We ran RPBE on a Re dopant on a Zr site in rock salt ZrN (remark: not checked against measurements) and found that its isotropic elastic dipole (positive for lattice expansion) is -6.9 eV.